First-principles data

| formula | system | functional | remark | result |
|---|---|---|---|---|
| bare Co(0001) | surface Co atom (bonded to 9 Co, and to Ru of the adsorbate; 0.1 Å below the adsorbate-free surface's top heavy atom) beside the adsorbed product of the step Ru(dmbd)(CO)3 → Ru(dmbd)(CO)2* + CO* (dmbd = 2,3-dimethylbutadiene), coverage 1.19 per nm² | r2SCAN ΔSCF on r2SCAN+rVV10 geometries | its lab check passed, but had no case like this; the product may have lower forms; about the mean of a spin-split line | core-level Co 2p3/2 binding-energy shift (relative to the substrate's own line) 0.03 eV; initial-state part of the Co 2p3/2 shift (relative to the substrate's own line) 0.05 eV; final-state (screening) part of the Co 2p3/2 shift (relative to the substrate's own line) -0.02 eV |
| bare CoSi2(111), ending in a Si-Co-Si trilayer | surface Co atom (bonded to 7 Si, and to Al of the adsorbate; 0.6 Å below the adsorbate-free surface's top heavy atom) beside intact adsorbed AlMe2Cl, coverage 0.91 per nm² | RPBE ΔSCF on r2SCAN+rVV10 geometries | its lab check passed, but had no case like this; at best metastable, as a reacted form is lower | core-level Co 2p3/2 binding-energy shift (relative to the substrate's own line) -0.01 eV |